DFT results

Ir2WTiO8 (Pm) | HSE06 | calculated E_g: 0.00 eV
K6OBr4 (R-3c) | HSE06+D3(BJ) | calculated E_g: 2.85 eV
B2 Cl1 La1 O4 (P-1) | r2SCAN | calculated E_g: 5.29 eV
perovskite CdVO3 (Pnma) | PBEsol | calculated E_g: 0.00 eV
orthorhombic tridymite (silicon(IV) oxide) (C222_1) | HSE06@PBE | calculated E_g: 7.34 eV; vs expt.: SiO2 (phase not stated): band gap 9.0 eV (indirect)
Cl1 Cs1 I1 K1 (R3m) | PBE | calculated E_g: 3.79 eV
Co1 Ni1 Ru1 (I4mm) | r2SCAN | calculated E_g: 0.00 eV
Mg1 S1 Se2 Te1 Zn3 (Pm) | PBE0 | calculated E_g: 2.31 eV
Au1 Bi1 Br6 Cs2 (P4/mmm), at 4 GPa | WC | calculated E_g: 0.00 eV
HP3-silicon(IV) sulfide | r2SCAN+D3(BJ) | calculated E_g: 3.37 eV
A15 trivanadium silicide, under biaxial strain of -1% in the (111) plane | AM05 | calculated E_g: 0.00 eV; vs expt.: unstrained V3Si (Pm-3n): band gap 0 eV (a metal, no gap)
C3 Ge1 Pb4 (R3m) | r2SCAN | calculated E_g: 0.00 eV
gallium monophosphide, shear strain of +1.5% between the [110] and [001] directions | PBEsol | calculated E_g: 1.38 eV; vs expt.: unstrained GaP (cubic, F-43m): band gap 2.26 eV (300 K)
Ga1 In3 P3 Sb1 (R3m), under biaxial strain of -1% in the (0001) plane | HSE06 | calculated E_g: 0.85 eV
In (I41/amd) | WC | calculated E_g: 0.00 eV; vs expt.: In (phase not stated): band gap 0 eV (a metal, no gap)
ordered Hf0.5Zr0.5O2 (P2_1/c) | RPBE | calculated E_g: 3.63 eV